Simulation summary

crystal & system & functional & result \\
\hline
Pt-doped stepped Mo(321) (one dopant atom on the Mo site 4.0 Å below the surface) & - & rev-vdW-DF2 & height h of Pt above the top atoms of the bare surface -3.94 Å; Pt displacement from the ideal lattice site 0.08 Å; shortest Pt–Mo distance 2.73 Å; Bader effective charge of Pt -1.20 e; maximal displacement magnitude among host atoms 0.10 Å \\
Pt-doped stepped Ru(10-15) (one dopant atom on the Ru site 0.8 Å below the surface) & - & rev-vdW-DF2 & height h of Pt above the top atoms of the bare surface -0.63 Å; Pt displacement from the ideal lattice site 0.14 Å; shortest Pt–Ru distance 2.66 Å; Bader effective charge of Pt -0.49 e; maximal displacement magnitude among host atoms 0.04 Å \\
one platinum atom incorporated on the niobium sublattice of NbSi$_{2}$ at 0.7 Å below the silicon-terminated (10-12) face & - & rev-vdW-DF2 & height h of Pt above the top atoms of the bare surface -1.02 Å; Pt displacement from the ideal lattice site 0.27 Å; shortest Pt–Si distance 2.43 Å; Bader effective charge of Pt -1.20 e; maximal displacement magnitude among host atoms 0.74 Å \\
Pt in place of one Ti atom 1.3 Å below the Al-terminated γ-TiAl(110) surface & indices of the four-atom cell & rev-vdW-DF2 & height h of Pt above the top atoms of the bare surface -1.17 Å; Pt displacement from the ideal lattice site 0.15 Å; shortest Pt–Al distance 2.63 Å; shortest Pt–Ti distance 2.83 Å; Bader effective charge of Pt -2.62 e; maximal displacement magnitude among host atoms 0.14 Å \\
Pt substituting for one Si atom at a depth of 3.3 Å in Ni/Si-terminated NiSi(010) & axes b < a < c & rev-vdW-DF2 & height h of Pt above the top atoms of the bare surface -3.00 Å; Pt displacement from the ideal lattice site 0.44 Å; shortest Pt–Si distance 2.42 Å; shortest Pt–Ni distance 2.56 Å; Bader effective charge of Pt -0.76 e; maximal displacement magnitude among host atoms 0.77 Å \\
Pt-doped stepped Ir(211) (one dopant atom on the Ir site 0.7 Å below the surface) & - & rev-vdW-DF2 & height h of Pt above the top atoms of the bare surface -0.60 Å; Pt displacement from the ideal lattice site 0.12 Å; shortest Pt–Ir distance 2.67 Å; Bader effective charge of Pt -0.15 e; maximal displacement magnitude among host atoms 0.04 Å \\
W(100) with one top-layer W atom replaced by Pt & - & rev-vdW-DF2 & height h of Pt above the top atoms of the bare surface -0.03 Å; Pt displacement from the ideal lattice site 0.25 Å; shortest Pt–W distance 2.70 Å; Bader effective charge of Pt -0.97 e; maximal displacement magnitude among host atoms 0.30 Å \\
substitutional Pt at a site 4.3 Å below the Rh(111) surface & - & rev-vdW-DF2 & height h of Pt above the top atoms of the bare surface -4.34 Å; Pt displacement from the ideal lattice site 0.00 Å; shortest Pt–Rh distance 2.70 Å; Bader effective charge of Pt -0.27 e; maximal displacement magnitude among host atoms 0.03 Å \\
Pt in place of one Ru atom 4.2 Å below the Ru/Si-terminated CsCl-type RuSi(110) surface & - & rev-vdW-DF2 & height h of Pt above the top atoms of the bare surface -4.26 Å; Pt displacement from the ideal lattice site 0.01 Å; shortest Pt–Si distance 2.59 Å; shortest Pt–Ru distance 2.86 Å; Bader effective charge of Pt -1.00 e; maximal displacement magnitude among host atoms 0.11 Å \\